Calculated properties

Compound  Symmetry  Functional  σ<sub>abs</sub>/V for a small spherical nanoparticle in water at λ = 400–700 nm [μm²/μm³]  σ<sub>abs</sub>/V for a small spherical nanoparticle in water at λ = 700–1350 nm [μm²/μm³]
YRhGe3  P2/m  r2SCAN  14  7.4
IrZnGe<sub>2</sub>  Cmcm  r2SCAN  11  4.9
Ba2Pt4Zn3Ge  P-4m2  r2SCAN  22  5.3
Cu<sub>7</sub>Ag  Cmmm  r2SCAN  29  1.1
SrLa<sub>3</sub>Mg<sub>4</sub>  Pmmm  r2SCAN  24  5.9
Ta<sub>4</sub>C<sub>2</sub>AsP  P-6m2  r2SCAN  14  5.2
Ni<sub>2</sub>SbTe  Pbcm  r2SCAN  22  3.8
Hf6Pd7Ga16  Fm-3m  r2SCAN  12  3.5
La<sub>4</sub>Ag<sub>3</sub>  I4/mmm  r2SCAN  22  5.2
Yb<sub>3</sub>Pd<sub>2</sub>Ga<sub>9</sub>  Immm  r2SCAN  12  4.3
Co<sub>2</sub>Se  Cmcm  r2SCAN+rVV10  18  4.7
V<sub>5</sub>SiC<sub>2</sub>  I4/mcm  r2SCAN  13  4.1
MgPd<sub>6</sub>Si<sub>4</sub>  P-6m2  r2SCAN  16  5.3
Y<sub>2</sub>Ni<sub>3</sub>AuGe<sub>4</sub>  P-4m2  r2SCAN  19  6.6
WNi<sub>9</sub>Sn<sub>2</sub>  P4/mmm  r2SCAN  13  3.1
BaAg<sub>3</sub>Sn  I4mm  r2SCAN  23  5.8
Cd<sub>2</sub>PbAs<sub>2</sub>  P-3m1  r2SCAN+rVV10  8.0  1.7
PdPt6Cu5  P2/m  r2SCAN  17  3.1
IrPt3  R-3m  r2SCAN  9.3  1.6
La<sub>2</sub>RhPd<sub>3</sub>Sn<sub>4</sub>  P-4m2  r2SCAN  23  6.9
BiRh<sub>2</sub>Se<sub>2</sub>  P2<sub>1</sub>/m  r2SCAN  15  5.1
CaPd<sub>4</sub>ZnSn<sub>2</sub>  R-3m  r2SCAN  30  5.1
Ca<sub>3</sub>Mg<sub>2</sub>Au<sub>4</sub>  C2/m  r2SCAN  33  5.2
CaCo<sub>2</sub>CP  Cmcm  r2SCAN  13  4.7
Ba<sub>2</sub>Ca<sub>6</sub>Pt  Fm-3m  r2SCAN  51  9.5
Hf5Zr3  Pmm2  r2SCAN  11  4.1
CeNiGa  P-62m  r2SCAN  12  4.0
Ni<sub>7</sub>GaSb<sub>2</sub>As<sub>2</sub>  I4/mmm  r2SCAN  17  3.2
CaMoNiP<sub>2</sub>  I-4m2  r2SCAN  18  6.4
Mg<sub>2</sub>Ag<sub>3</sub>In  C2/c  r2SCAN  11  2.7
ScMgRuPt  F-43m  r2SCAN  21  5.8
BaPt5Si2  Immm  r2SCAN  18  5.1